formula  space group  case  method  remark  result
S4SnZr  #156  substitutional I on the S site (site 3 of 8), substituted fraction x = 1/24  PBE+D3(BJ)  -  substitution energy 0.47 eV
ε-Ag3Sn  -  (100) surface, film thickness 4.9 Å  DFT-PBE  -  density of states within about 0.2 eV of the Fermi level 0.553 states/eV per atom
GeMg2N4Si  #7  substitutional O on the N site (site 2 of 4), substituted fraction x = 1/16  revTPSS  doubtful: it includes the strain energy of another functional's geometry  substitution energy -0.59 eV
TiNiSi2  -  (100) film, about 8 Å thick (on the ordered crystal's own axes)  DFT-PBE  -  density of states within about 0.2 eV of the Fermi level 0.474 states/eV per atom
2H-tungsten disulphide  -  neutral W vacancy defect, 24-atom simulation cell, +2.4% equibiaxial strain parallel to (0001)  PBE+D3(BJ)  -  mean outward shift of the defect site's first shell of neighbours 0.030 Å; largest shift of a host atom 0.084 Å
Se4SnTi  #156  substitutional Ga on the Ti site, substituted fraction x = 1/4  PBE+D3(BJ)  -  substitution energy 2.49 eV
HfSSe5Sn2  #8  two-dimensional structure, number of layers: 1  PBE+D3(BJ)  -  electron affinity 5.46 eV
silver metagermanate  #59  (100) surface, film thickness 6.1 Å  DFT-PBE  doubtful: it includes the strain energy of another functional's geometry  surface energy 0.50 J/m2